rocksalt CaSe in Fm-3m, +1.2% axial strain in the [111] direction by GGA-PBEsol => lowest ω_opt(Γ) (< 0 if imaginary) 179.1 cm-1, ε∞ (isotropic average) 5.828, n∞ (orientational average) 2.414, optical anisotropy Δn (ne − no) 0.005 [measured: unstrained CaSe (B1, Fm-3m): refractive index = 2.274 (at 589 nm); unstrained CaSe (rock-salt, Fm-3m): electronic permittivity = 5.04]
Y3AlO6 in Cm by MACE-MPA-0 (machine-learned potential) => lowest ω_opt(Γ) (< 0 if imaginary) 63.36 cm-1
trigonal Te in P3221, +0.8% equibiaxial strain in (0001) by PET-MAD-S 1.6+D3(BJ) (machine-learned potential) => lowest ω_opt(Γ) (< 0 if imaginary) 87.12 cm-1
Co6AgNi in P-6m2 by EAM (force field) => lowest ω_opt(Γ) (< 0 if imaginary) 98.99 cm-1
ordered In0.5Ga0.5P0.5Sb0.5 in Pmm2, +2% equibiaxial strain in (001) by CHGNet 0.3.0 (machine-learned potential) (remark: doubtful: it relaxed to a cell whose proportions differ from the given one's by over 8%) => lowest ω_opt(Γ) (< 0 if imaginary) 43.59 cm-1
Sb2Te3 in R-3m, +4.5% axial strain in the [11-20] direction by PBE+D3 => lowest ω_opt(Γ) (< 0 if imaginary) 52.08 cm-1
ordered K0.5Na0.5HS in Pm, -1.5% equibiaxial strain in (001) by GGA-PBE => lowest ω_opt(Γ) (< 0 if imaginary) 41.83 cm-1, ε∞ (isotropic average) 3.003, n∞ (orientational average) 1.733
MnNi2Co in P3m1 by PET-OMat-S (machine-learned potential) => lowest ω_opt(Γ) (< 0 if imaginary) 106.7 cm-1
NbTaC2 in P4/mmm, on the lattice of VTaC2 by GGA-PBE => lowest ω_opt(Γ) (< 0 if imaginary) 195.7 cm-1
ordered Ga0.2Al0.8P0.8As0.2 in R3m, at p = 2 GPa by r²SCAN => lowest ω_opt(Γ) (< 0 if imaginary) 60.07 cm-1, ε∞ (isotropic average) 7.853, n∞ (orientational average) 2.802, optical anisotropy Δn (ne − no) -0.006
Ag3Cl2Br in I4/mmm by PET-OMAD-S (machine-learned potential) => lowest ω_opt(Γ) (< 0 if imaginary) 20.94 cm-1
SiCl3 in C2/m, +2.25% shear strain between [010] and [100] by LDA => lowest ω_opt(Γ) (< 0 if imaginary) 33.14 cm-1